Simulation summary

With DFT (PBE), we obtain for Al1 Mg1 O6 Sr1 Ta1 (space group F-43m, No. 216) (remark: doubtful: the cell and its end members may not have kept one structure) an alloy formation enthalpy from the Fm-3m parent compounds Sr2AlTaO6 and Mg2AlTaO6 of 9.850 meV/atom.